DFT results

## LiAgClBr [P4/mmm, No. 123]
PBE results
elastic modulus C13: 28.42 GPa
elastic modulus C33: 54.95 GPa
elastic modulus C44: 10.82 GPa

## Al₄Se₃S [P3m1, No. 156]
PBE+D3(BJ) results
elastic modulus C13: 9.77 GPa
elastic modulus C33: 35.76 GPa
elastic modulus C44: 9.04 GPa